First-principles data

HgZnTe2 (I-42d) (temperature: 300) was studied in r2SCAN, where its phonon thermal conductivity along the c axis at room temperature from r2SCAN Boltzmann transport calculations equals 1.12 W/m·K.
rhombohedral IK$_{7}$Pd$_{6}$Se$_{12}$ (R3m) (temperature: 300) was studied in r2SCAN, where its phonon thermal conductivity along the c axis at room temperature from r2SCAN Boltzmann transport calculations equals 0.56 W/m·K.
Within r2SCAN, cubic AlN (F$\bar{4}$3m) (temperature: 300, grain: 20) is found to have a phonon thermal conductivity along the c axis at room temperature from r2SCAN Boltzmann transport calculations of 312.65 W/m·K. When AlN (P63mc) is measured, the thermal conductivity is 180 W/(m K) (ceramic, sintered).
Within r2SCAN, calcite-type BGaO$_{3}$ (temperature: 300) is found to have a phonon thermal conductivity along the c axis at room temperature from r2SCAN Boltzmann transport calculations of 17.47 W/m·K and a r2SCAN isotope effect P = (κ$_{pure}$ − κ$_{nat}$)/κ$_{nat}$ on the lattice thermal conductivity at room temperature of 2.0 %.